As measured, TiO2 (rutile, P42/mnm) has a mean surface energy of 2.2 J/m² (calorimetry). According to PBE+U, rutile titanium(IV) oxide(001) (5.9 Å film) (remark: doubtful: it includes the strain energy of another functional's geometry) has a surface energy of 1.19 J/m².
According to DFT-PBE, ordered Li₂S₀.₅Se₀.₅(11-20) (R-3m) (8.3 Å film) has a surface energy of 0.44 J/m².
At the AM05 level, fluorite-type nickel disilicide(111) (9.4 Å film) (remark: doubtful: it includes the strain energy of another functional's geometry) shows a surface energy of 1.18 J/m².
According to DFT-PBEsol, the (010) surface plane of tantalum vanadium oxide TaVO₅ (P2₁/m) (9.3 Å film) has a surface energy of 0.73 J/m².
As measured, SiO2 (phase not stated) has a mean surface energy of 0.287 J/m². At the PET-MAD-S 1.6 (machine-learned potential) level, the (010) surface plane of silicon(IV) oxide (SiO₂) (Cc) (13.2 Å film) shows a surface energy of 1.95 J/m².
According to DFT (LDA), the (0001) surface plane of diindium trisulfide (In₂S₃) (R-3c) (6.0 Å film) (remark: doubtful: it includes the strain energy of another functional's geometry) has a surface energy of 0.42 J/m².
According to DFT-PBEsol, the (001) surface plane of iridium cobalt germanide IrCoGe₂ (P2₁) (14.4 Å film) has a surface energy of 1.39 J/m².
According to WC, the (100) surface plane of tungsten diarsenide (WAs₂) (C2/m) (16.0 Å film) (remark: doubtful: it includes the strain energy of another functional's geometry) has a surface energy of 1.42 J/m².
At the PET-MAD-S 1.6+D3(BJ) (machine-learned potential) level, ordered Cd₀.₅Zn₀.₅S(11-20) (P3m1) (3.9 Å film) shows a surface energy of 0.48 J/m².
According to DFT-PBEsol, the (100) surface plane of strontium bismuth oxide Sr₄Bi₂O (I4/mmm) (10.1 Å film) (remark: doubtful: it includes the strain energy of another functional's geometry) has a surface energy of 0.82 J/m².
At the PET-OMAD-S (machine-learned potential) level, the (010) surface of CuIn2 (C2/m) (5.2 Å film) shows a surface energy of 0.68 J/m².
According to PET-OMat-S (machine-learned potential), Ge₂Sc₂SeTe₄(010) (Cm) (11.5 Å film) has a surface energy of 0.10 J/m².
According to PET-OMat-S (machine-learned potential), the (11-20) surface of wurtzite MgSe (P63mc) (4.2 Å film) has a surface energy of 0.36 J/m².
According to PBEsol+D3, chalcopyrite copper thiogallate(110) (I-42d) (7.5 Å film) (remark: doubtful: it includes the strain energy of another functional's geometry) has a surface energy of 0.87 J/m².
At the DFT (LDA) level, the (100) surface plane of cobalt monoboride (CoB) (Pnma) (10.2 Å film) (remark: doubtful: it includes the strain energy of another functional's geometry) shows a surface energy of 3.99 J/m².
At the MS2 level, the (001) surface plane of GaAl₂ intermetallic (C2/c) (11.5 Å film) (remark: doubtful: it includes the strain energy of another functional's geometry) shows a surface energy of 0.91 J/m².
According to DFT-r2SCAN, the (010) surface plane of titanium vanadium oxide TiVO₄ (Cmmm) (9.9 Å film) (remark: doubtful: it includes the strain energy of another functional's geometry) has a surface energy of 0.53 J/m².
At the DFT-PBE level, the (001) surface plane of zirconium disilicide (ZrSi₂) (Fddd) (8.9 Å film) (remark: doubtful: it includes the strain energy of another functional's geometry) shows a surface energy of 1.68 J/m².
According to DFT-PBEsol, the (100) surface plane of RuCoNi intermetallic (P2₁/m) (8.7 Å film) has a surface energy of 3.08 J/m².
Measurements on the (001) surface of MgO (Fm-3m) find a surface energy of 1.2 J/m² ((001) face, extrapolated to 0 K, cleavage or contact angle). According to MACE-MPA-0 (machine-learned potential), the (001) surface of MgO (Fm-3m) (12.6 Å film) has a surface energy of 0.70 J/m².
According to DFT-PBEsol, the (010) surface plane of vanadium tungsten silicide VWSi₄ (Cmmm) (11.7 Å film) has a surface energy of 2.59 J/m².
According to DFT (LDA), the (110) surface of MgGeAs2 (I-42d) (8.4 Å film) has a surface energy of 0.76 J/m².
According to DFT-PBE, ThCr2Si2-type SrCo₂P₂(101) (7.1 Å film) (remark: doubtful: it includes the strain energy of another functional's geometry) has a surface energy of 1.05 J/m².
According to DFT-PBE, the (100) surface of WRuO4 (Cmmm) (6.8 Å film) has a surface energy of 1.09 J/m².